compound  symmetry  case  method  electronic density of states near the Fermi level (within about 0.4 eV) [states/eV per atom]
Cu2In3Y3  P31m  neutral Cu on the In site, 24-atom cell  r2SCAN  0.613